DFT results

1. Al2O3 [R3m], (11-20) surface, 9.1 Å film: vdW-DF-cx valence band maximum below the vacuum level 6.73 eV